Computed values

r2SCAN molecular dynamics predicts that the recoil ejection of Si from the surface of SiO2 in the α-cristobalite phase with 4.9 Cl atoms per nm² on its (101) facet (28.59 eV primary knock-on atom Si, 3.37 Å deeper than the outermost atom, 4 Si–O bonds to the slab, directed along the normal toward vacuum, 1.63 nm² cell, 0 K, one simulation) has an angle of its flight from the normal (as the SiCl2 comes clear) of 22 degrees, a kinetic energy of its lateral motion (as the SiCl2 comes clear) of 0.54 eV, a kinetic energy of its rotation and vibration (as the SiCl2 comes clear) of 2.06 eV, a kinetic energy of the slab (as the SiCl2 comes clear) of 2.78 eV and a largest displacement in the slab (as the SiCl2 comes clear) of 2.45 Å.